HSE06 on r2SCAN geometries gives interstitial Zn at the Ga core of the 90° Shockley partial in GaAs (F-43m) (Burgers vector 1/6⟨112⟩, line along ⟨110⟩, glide plane (111), core structure: glide set, with the double-period reconstruction, one defect per 16.0 Å of line) (remark: the same calculation in r2SCAN missed its lab check in Si; includes the potential of a charged line, which depends on the cell) a defect–dislocation interaction energy, attraction counted as positive, Fermi energy 0.45 eV above the valence band edge of 1.46 eV and a defect–dislocation interaction energy, attraction counted as positive, Fermi energy 1.19 eV above the valence band edge of 1.38 eV.

scalar-relativistic r2SCAN gives the Nb–Cs pair (neutral atoms, isolated) (lowest unrestricted SCF solution located) a N↑ − N↓ at 0.35 Å separation of 0.00, a N↑ − N↓ at 0.4 Å separation of 0.00, a N↑ − N↓ at 0.45 Å separation of 4, a N↑ − N↓ at 0.5 Å separation of 4, a N↑ − N↓ at 0.6 Å separation of 0.00 and a N↑ − N↓ at 0.7 Å separation of 2.

RPBE//rev-vdW-DF2 predicts that the reaction SiH3N(CH3)2* → SiH2N(CH3)2* + H* on Si-terminated IrSi(011) (axes b < a < c) (remark: it probably has a faster way to split; the saddle is mainly another motion than the bond's breaking) has a transition-state energy relative to the gas-phase reactant of -0.22 eV.

DFT (PBEsol) gives RuAl (ruthenium aluminide) (Pm-3m) ((110)[001] shear at a constant hydrostatic pressure of 8 GPa, other stress components relaxed, stress and strain relative to the hydrostatic state) (remark: not checked against measurements; in r2SCAN an instability sets in before the peak) an ideal shear strength (ISS) taken as the first peak in true stress of 21.1 GPa and a shear strain (engineering) at peak stress of 24.5 %.

LDA on r2SCAN+rVV10 geometries gives a free-standing (-111) film of 5 cation layers cut from monoclinic (P21/c) HfO2 (with 2 H2O taken up on each face per 44 Å² cell) (remark: not checked against measurements; sensitive to the arrangement of H) a magnitude of the vacuum-level step across the film of 0.00 eV.

r2SCAN-D4//ωB97X-D3(BJ) predicts that gaseous SnOBr2 (name: dibromooxotin) (remark: not checked against measurements) has a vertical ionization energy of 9.92 eV, an adiabatic ionization energy of 9.49 eV, an EA_vert of 1.77 eV, an EA_ad of 3.11 eV and a vertical detachment energy of the anion of 3.89 eV.

ωB97M-V//ωB97X-D3(BJ) gives the gas-phase dissociative electron attachment e⁻ + InH2(OiPr) → InH(OiPr) + H⁻ (remark: not checked against measurements) a 0 K thermochemical threshold energy of 2.20 eV.

r2SCAN meta-GGA gives a free-standing 0.57 nm diameter [100] nanowire of Ag (Fm-3m) (6 atoms per repeat, 300 K, current along the wire) (remark: not checked against measurements; very sensitive to the Fermi level) a ballistic conductance at E − EF = -0.2 eV of 1.36 G₀, a ballistic conductance at E − EF = -0.1 eV of 1.09 G₀, a ballistic conductance at E − EF = +0.1 eV of 2.98 G₀ and a ballistic conductance at E − EF = +0.2 eV of 3.00 G₀.

r2SCAN molecular dynamics gives one impact of a neutral 35 eV Ar atom on dimerized Si(100) (2×1) with a single Br chemisorbed on every dimer atom (incident along the normal, aimed at a point 0.1 Å from the highest Si atom, on a line that passes 0.77 Å from Br 2.1 Å above the top and 0.10 Å from Si at the top, slab at 0 K, depths below the host's highest atom, negative above it) (remark: one trajectory, not a mean) a depth of the incident particle at 1 fs of -5.87 Å, a depth of the incident particle at 6 fs of -5.22 Å, a depth of the incident particle at 11 fs of -4.57 Å, a depth of the incident particle at 16.2 fs of -3.93 Å, a depth of the incident particle at 22.2 fs of -3.30 Å and a depth of the incident particle at 23.8 fs of -3.19 Å.

r2SCAN+rVV10 gives polar orthorhombic ZrO2 with Ge substituting for 6.25% of the cations ((111) film, biaxial strain ε = +2%, one quasi-random cation arrangement in a Zr30Ge2O64 cell) (remark: the polar phase is strongly distorted) a V per cation of 34.47 Å³, an average polar anion displacement relative to the fluorite structure of 0.197 Å and an average biaxial film stress σf (compressive negative) of 4.3 GPa.

DFT (PBEsol) predicts that silver cluster (n = 5) on a bare TaN(100) substrate in the distorted cubic phase (energetically preferred 3D or upright adsorption geometry) (remark: a soft, vacancy-free slab, unlike the real crystal) has a shortest Ag-Ag bond length in the cluster of 2.68 Å, a nearest-neighbor distance to a surface N atom of 2.43 Å, a Σq_Bader over the cluster atoms of -0.50 e, a cluster net spin magnetic moment from Hirshfeld analysis of 0.0 μ_B and an E_adh (vs. isolated cluster at its as-adsorbed geometry, positive if bound) of 5.05 eV.

ωB97X-D3(BJ) gives gaseous PF2Br⁺ (doublet, cation of: bromodifluorophosphine) a P(center)–F(ligand) distance of 1.519 Å, a phosphorus–bromine distance of 2.091 Å, a Br–P–F interatomic angle of 111 ° and a F–P–F angle of 105 °.

HSE06 hybrid DFT predicts that low-density a-InGaZnO4 (5.24 g/cm³) with interstitial O (at a site where it rests at charge 0 as a peroxide ion, with O bonded to Ga at 1.94 Å, Ga at 1.97 Å, and O bonded to Zn at 1.97 Å, In at 2.34 Å, Fermi level at the conduction band minimum, against ½O2) (remark: a learned potential made the glass; not checked against measurements, and a related check on crystals missed; one site in one model) has a defect formation energy, q = 0 of 0.95 eV.

rev-vdW-DF2 gives the reaction HCHO* → CH2* + O* on Si-terminated C49-TiSi2(021) (axes a < c < b) (remark: this method missed its lab check; the surface itself rearranges) an activation barrier relative to the adsorbed reactant of 0.56 eV.

r2SCAN meta-GGA predicts that Hg at the fcc Al Σ9 (221)[1-10] symmetric tilt GB (A = 0.96 nm² per solute) (remark: not checked against measurements) has a surface segregation energy from a substitutional site in bulk Al, solute at its most stable site on either fracture surface (negative if bound) of -1.08 eV.

scalar-relativistic ωB97M-V gives an isolated pair of neutral Be and Sn atoms (lowest electronic state found, relative to the separate atoms) (remark: not checked against measurements) a pair potential V(r) at r = 0.9 Å of 65.26 eV, a pair potential V(r) at r = 1 Å of 43.17 eV, a pair potential V(r) at r = 1.1 Å of 29.37 eV, a pair potential V(r) at r = 1.2 Å of 20.33 eV, a pair potential V(r) at r = 1.3 Å of 14.17 eV and a pair potential V(r) at r = 1.4 Å of 9.844 eV.

transition-state theory on r2SCAN+rVV10 predicts that the reaction [C5H7O2]* + MoO2Cl2 → Cl* + [C5H7O2]MoO2Cl* at a full inhibitor layer of acetylacetone (enol) (bound by Hacac + OH* → C5H7O2* + H2O; 0.7 per nm²) on methylated amorphous SiO2 with 2.8 Si-CH3/nm² and 1.4 OH/nm² (model of SiOCH) (surface cell area 1.45 nm², p = 10 Pa) (remark: not checked against measurements; from a constrained structure, not a true saddle; one patch of a glass that a learned potential made; the product can fall back, so it assumes a further step that takes 1 s; the slab may have a lower form; with estimated vibrations) has a log₁₀ of the net reaction rate per surface site (s⁻¹) at 250 °C, side reactions ignored of -23.1, a log₁₀ of the net reaction rate per surface site (s⁻¹) at 400 °C, side reactions ignored of -20.9 and a log₁₀ of the net reaction rate per surface site (s⁻¹) at 550 °C, side reactions ignored of -19.5.

LAK + Boltzmann transport predicts that Ni-adsorbed NiSi(010) surface in the MnP structure, 1 Ni atom per cell (surface cell area 114 Å²) (remark: the same calculation in r2SCAN missed its lab check on pure metals) has a diffuse scattering fraction 1 - p (0 for specular scattering) of 0.607, a resistivity increase due to surface scattering times film thickness, per surface, for thick films, averaged over the direction of current flow of 13.21 μΩ cm nm, an excess resistivity × film thickness per surface, thick-film limit, for current flow along [100] of 11.02 μΩ cm nm, an excess resistivity × film thickness per surface, thick-film limit, for current flow along [001] of 15.40 μΩ cm nm, a per-defect diffuse scattering cross section of 23.7 Å² and an excess ρ·t over the clean surface for a normalized defect density of 1 nm⁻² of 5.15 μΩ cm nm.

rev-vdW-DF2 gives Al(Me-amd)Cl2 adsorbed on Al/Sc-terminated Al3Sc(111) (Me-amd: N,N'-dimethylacetamidinate) (remark: a pose with a barely broken bond is lower; some starts fell apart, so it may be short-lived) a C–C bond distance in the adsorbate of 1.50 Å and a d_max(Al-Cl) within the adsorbate of 2.29 Å.

r2SCAN+rVV10 gives initially bare NiAl(110), after adsorbing 17.3 Cl per nm² (0.92 nm² cell) (remark: a rebuilt layer, which a real surface needn't reach; from a provisional projection) a mean ICOHP for Cl-Al pairs where the added Cl binds to 1 Al of -7.30 eV and an ICOBI-derived mean bond order of Cl–Al bonds formed by added Cl having 1 Al in the first coordination shell of 0.92.

HSE06 hybrid DFT gives an O vacancy near the interface of monoclinic HfO2(001) on amorphous SiO2 (1.7 Å into the monoclinic HfO2 from interface 2, at a site bonded to 3 Hf) (remark: one site in one model; shallow levels aren't counted) a thermodynamically stable charge state at EF = E_VBM of monoclinic HfO2 of 2 e and an equilibrium charge state q for EF at the monoclinic HfO2 CBM of -2 e.

optB88-vdW//rev-vdW-DF2 gives *CHCHCHCCCHO → *CCHCHCCCHO + *H over Ir(211) (remark: the same calculation in rev-vdW-DF2 missed its lab check) an activation barrier relative to the adsorbed reactant of 0.61 eV.

PBE0-D3(BJ) gives the gas-phase reaction Ta(NtBu)(NMe2)3 + H2 → Ta(NtBu)H(NMe2)2 + HNMe2 (remark: not checked against measurements) a ΔH_rxn at 298 K of 79.3 kJ/mol and a ΔS_rxn at 298 K and 1 bar of 72 J/(mol K).

r2SCAN + Kubo-Greenwood on PBEsol geometries gives randomly distributed Si_Mo substitutional defects in Mo5Si3 (pentamolybdenum trisilicide) (I4/mcm) (mean over directions with stationary atoms, defect-to-lattice-site ratio 6.2:100, or 10% of the molybdenum positions) (remark: not checked against measurements) a ρ_res of 138 μΩ-cm and a residual electrical resistivity normalized by defect concentration of 22 μΩ cm per % of sites.

r2SCAN+rVV10 gives the removal of one surface atom as Cu(g) on initially bare Cu(111), after adsorbing 27.3 O per nm² (0.66 nm² cell) (remark: not checked against measurements; a rebuilt layer, which a real surface needn't reach; an upper bound) a removal energy at the easiest site found, with any ligands taken from the surface of 4.40 eV.

PBEsol on r2SCAN+rVV10 geometries predicts that a shorted FeCAP made of (001)-oriented Pca21 Hf0.5Zr0.5O2 and W(110) electrodes (8 cation planes thick, ordered alloy, bcc W strained to fit the film, abrupt single-domain model, polarization counted from cubic fluorite, with 1 O removed for each outermost cation at its top interface, polarized toward the top interface) (remark: not checked against measurements; includes any change in the interface's reconstruction) has a ΔE vs. stoichiometric interface (ref. O2, 0 K, no correction) of 4.60 eV per O removed.

detailed balance with unit sticking on r2SCAN+rVV10//rev-vdW-DF2 predicts that surface-bound SiCl2I2 on PtSi (011) in the b < a < c axis setting, Si-terminated (remark: the same calculation in rev-vdW-DF2 missed its lab check on binding energies; a pose with a barely broken bond is lower; some starts fell apart, so it may be short-lived) has a desorption rate constant at 200 °C, log10(k/s⁻¹) of 11.0, a desorption rate constant at 300 °C, log10(k/s⁻¹) of 12.0 and a desorption rate constant at 400 °C, log10(k/s⁻¹) of 12.7.

r2SCAN+SOC gives ScNi2Ga (Fm-3m) (remark: not checked against measurements) a ballistic-limit conductance per cross-sectional area, current crossing the (001) plane of 0.756 ×10¹⁵ S/m², a ballistic-limit conductance per cross-sectional area, current crossing the (110) plane of 0.862 ×10¹⁵ S/m², a ballistic-limit conductance per cross-sectional area, current crossing the (111) plane of 0.931 ×10¹⁵ S/m² and an orientation-averaged ballistic conductance per unit area of 0.856 ×10¹⁵ S/m².

CCSD(T)//ωB97X-D3(BJ) predicts that the gas-phase EI fragmentation SiCl2(NH3) + e⁻ → [SiCl(NH3)]⁺ + Cl + 2e⁻ (remark: not checked against measurements) has a 0 K thermochemical threshold energy of 10.58 eV.

r2SCAN+rVV10 gives SiH3(NMe2) adsorbed on bare β-Mo2N(001) (coverage 0.69 per nm², reacted: split into SiC2H7N (on Mo) and 2 × H (on Mo), 2 Si-H bonds opened) (remark: this method missed its lab check; the surface is metastable, as it has a lower form; other products may be lower) a reactive adsorption energy relative to the gas-phase molecule (negative = exothermic) of -3.63 eV.

PBE0-D3(BJ)/SMD//B3LYP-D4 gives the aqueous cleavage of the P-O bond of [P(O)(OH)2-OP(O)2(OH)]⁻ by water (3 further explicit waters, in pure water, an alternative to the lowest path found, dissociative path) (remark: this method missed its lab check; rough, as a constrained structure stands in for a saddle) a Gibbs free energy of activation ΔG‡ at 25 °C for the greatest climb from the reactants or any previously reached minimum of 123.8 kJ/mol.

harmonic transition-state theory on RPBE//rev-vdW-DF2 gives *CH3CO → *CH3C + *O over Ru(0001) a decadic logarithm of the forward rate coefficient in s⁻¹ at 200 °C of 2.3, a decadic logarithm of the forward rate coefficient in s⁻¹ at 300 °C of 4.0, a decadic logarithm of the forward rate coefficient in s⁻¹ at 400 °C of 5.3 and a log₁₀(k_−1/s⁻¹), reverse step, per site with θ = 1 for each reacting adsorbate, T = 300 °C of -4.3.